Computed values

Compound; System; Method; Remark; Result
antipolar o-Hf0.5Zr0.5O2 (100) film (Pbca, freestanding, 6 cation layers thick); Miller indices referred to a 10.0 × 5.2 × 5.1 Å cell, alternating Hf and Zr planes, 2×1 supercell, clean surfaces; r2SCAN+rVV10; not checked against measurements; "surface energy (mean of both faces) 2.10 J/m²; energy relative to the bulk monoclinic (P21/c) phase 600.3 meV per cation; energy of the crystal that it was cut from relative to the bulk monoclinic (P21/c) phase 21.6 meV per cation; magnitude of the difference between its faces' vacuum levels 0.00 eV"
freestanding ZrO2 membrane with (110) faces and 6 cation layers, derived from the tetragonal P42/nmc polymorph; indexed in a 3.6 × 3.6 × 5.2 Å basis, double-sided H2O adsorption, 3 per side per 26 Å² cell; HSE06 on r2SCAN+rVV10 geometries; the same calculation in r2SCAN+rVV10 missed its lab check; "surface energy (mean of both faces, relative to the crystal and free H2O at 0 K) -0.37 J/m²; energy change from the bare film (per H2O taken up, negative if favorable) -1.188 eV"